Calculated properties

Formula	Symmetry	System	Functional	Remark	Result
gas-phase reaction SeH(iPr) → SeH2 + propene	-	-	ωB97M(2)//PBE0-D3(BJ)	not checked against measurements	ΔH_298K for the reaction 85.1 kJ/mol
Br-covered Ag(111) (0.9 Br atoms per nm² on the terrace)	-	etch step *AgBr + *Br → AgBr2(g) (the Ag is an adatom, and takes Br from the terrace), surface area of 1.15 nm² per cell	transition-state theory on r2SCAN+rVV10	not checked against measurements; the products lie above the transition state	log10 of the rate constant for crossing the barrier (in s⁻¹) at 25 °C 11.6; log10 of the rate constant for crossing the barrier (in s⁻¹) at 250 °C 12.0; log10 of the rate constant for crossing the barrier (in s⁻¹) at 600 °C 12.1
wurtzite ZnO	P63mc	interstitial N, charge +1, Cs symmetry, local vibrational mode: the highest of 2, mainly a stretch of O-N	r2SCAN	its lab check passed, but had no case like this	harmonic vibrational frequency 1420 cm^-1; harmonic vibrational frequency with the defect's ¹⁴N replaced by ¹⁵N 1395 cm^-1; harmonic vibrational frequency with ¹⁸O substituted for ¹⁶O at an O site 1.26 Å from the defect N atom 1382 cm^-1
alumina (Al2O3)	-	Al primary knock-on atom (PKA), corundum, CN = 6 (O), 190 atoms, 0 K, PKA direction [1 -0.81 -0.19 -0.49], 39° off a PKA-to-ligand vector, impact parameter b = 0.7 Å to Al 3.1 Å ahead	r2SCAN molecular dynamics	-	highest kinetic energy reached by any atom except the primary knock-on atom after a recoil of 11.9 eV 2.0 eV; highest kinetic energy reached by any atom except the primary knock-on atom after a recoil of 14.3 eV 2.4 eV; highest kinetic energy reached by any atom except the primary knock-on atom after a recoil of 17.2 eV 2.7 eV; highest kinetic energy reached by any atom except the primary knock-on atom after a recoil of 20.6 eV 3.2 eV; highest kinetic energy reached by any atom except the primary knock-on atom after a recoil of 24.8 eV 3.5 eV; highest kinetic energy reached by any atom except the primary knock-on atom after a recoil of 29.7 eV 4.4 eV
zinc-blende GaAs	F-43m	C on As's site next to a vacancy of As, in its lowest form at each charge	HSE06	the pair may not be bound; a charge isn't stable at this strain	(0/-2) charge transition level above the VBM at +1.5% hydrostatic volume change 1.185 eV; (0/-2) transition level above the valence band maximum under +2% biaxial (001) in-plane strain, for the lowest-energy orientation 1.040 eV
low-density amorphous structure of InGaZnO4 at 5.24 grams per cubic centimetre	-	O atom (bonded to 2 Ga and 1 Zn at 1.82 to 2.03 Å), undefected host, quenched structure no. 3	r2SCAN	such values missed their lab check; a learned potential made the glass	NQCC C_Q for ¹⁷O 3.98 MHz; η_Q 0.67
amorphous SiO2 surface with an OH density of 4.1 nm⁻²	-	reaction O-H* + SiMe3(OEt) → O-SiMe2(OEt)* + CH4 (first ligand exchange), A = 1.45 nm² per surface cell	r2SCAN+rVV10	one patch of a glass that a learned potential made; the saddle covers only part of the step	net Bader charge of the reacting O atom at the saddle point -1.54 e; net Bader charge of the reacting H atom at the saddle point 0.36 e; net Bader charge of the reacting Si atom at the saddle point 3.01 e; net Bader charge of the reacting C atom at the saddle point -0.63 e
wurtzite Al0.75Sc0.25N with Be on 12.5% of the cation sites and compensating vacancies on 4.17% of the N sites	-	0 GPa, Al30Sc12Be6N46 quasirandom supercell, single configuration, one polar domain	LDA	the same calculation in r2SCAN+rVV10 missed its lab check	piezoelectric strain coefficient d31 -9.6 pm/V; piezoelectric strain coefficient d15 -2.0 pm/V
HfO2:Sc (Pca2₁, 6.25% cation-site substitution, 1.56% of O sites vacant for charge balance)	-	(001) film, ε_xx = ε_yy = +2%, single SQS cell (Hf30Sc2O63)	r2SCAN+rVV10	-	effective coordination number of scandium 6.0; average bond length of Sc 2.147 angstrom; effective coordination number of hafnium 6.6; average bond length of Hf 2.140 angstrom; effective coordination number of oxygen 3.4; average bond length of O 2.141 angstrom
the Zr vacancy on Si/Zr-terminated C49 ZrSi2(001)	-	ideal cut	PBEsol + transition-state theory with r2SCAN vibrations	the same calculation in r2SCAN missed its lab check on pure metals' adatoms; its lowest form is Si vacancy plus Si on Zr's site; a lower path may exist; a lower form of the defect may exist; may not be converged with the cell's size; this ideal face wouldn't be stable in equilibrium; an unusually large prefactor, for which the harmonic approximation is untested	log10 of the defect diffusivity along [100] in cm²/s at 300 °C -19.5; log10 of the surface mass-transport diffusivity δD (cm³/s) at 100 °C along [100], stoichiometric crystal -46.6; log10 of the surface mass-transport diffusivity δD (cm³/s) at 300 °C along [100], stoichiometric crystal -33.0; log10 of the surface mass-transport diffusivity δD (cm³/s) at 400 °C along [100], stoichiometric crystal -29.3
atomic N on the mixed Al/Ni-terminated NiAl(110) surface	-	-	rev-vdW-DF2	-	shortest interfacial N–Ni bond, adsorbate N to surface Ni 1.88 angstrom; shortest interfacial N–Al bond, adsorbate N to surface Al 1.95 angstrom
Si(100)(2×1) saturated with one OH/H pair per dimer (all OH on one side of the row)	-	reaction O-[C3H9Si]* + Ru(EtCp)2 → O-Ru(EtCp)* + [C3H9Si]EtCp (Ru(EtCp)2 = bis(ethylcyclopentadienyl)ruthenium) at a full inhibitor layer of (dimethylamino)trimethylsilane (bound by SiMe3(NMe2) + H* → SiC3H9* + C2H7N; 3.4 per nm²), less one molecule per cell,, lateral cell area 1.18 nm², under 10 Pa of gas	transition-state theory on HSE06-D3(BJ)//r2SCAN+rVV10	not checked against measurements; from a constrained structure, not a true saddle; with estimated vibrations	decadic logarithm of the rate coefficient in s⁻¹ for reaction out of the adsorbed state at 250 °C -39.2
gas-phase reaction ZnCl(Me-amd) → Zn(Me-amd) + Cl	-	Me-amd: N,N'-dimethylacetamidinato	a collision-limit estimate on CCSD(T)//PBE0-D3(BJ)	not checked against measurements	log10(k∞,max/s⁻¹) at 200 °C -33.6; log10(k∞,max/s⁻¹) at 300 °C -24.7; log10(k∞,max/s⁻¹) at 400 °C -18.5
surface reaction CHCHCC_ads → CHCC_ads + CH_ads over Cu(111)	-	-	rev-vdW-DF2	-	breaking C–C bond length in the transition state 2.36 angstrom; magnitude of the imaginary frequency at the transition state in the rigid-slab approximation 133 cm^-1; Bader charge on the adsorbate in the transition state (net) -1.25 e; ZPE(TS) − ZPE(reactant state) -0.09 eV
diffusion of the Co self-interstitial along the Σ11 (113)[1-10] symmetric tilt grain boundary in fluorite CoSi2	-	-	RPBE	not checked against measurements	barrier height for diffusive migration along [1-10] 1.89 eV
the gas-phase dissociative ionization e⁻ + SbFBr → SbBr + F⁺ + 2 e⁻	-	-	ωB97M-V//ωB97X-D3(BJ)	not checked against measurements	thermochemical threshold at 0 K 21.74 eV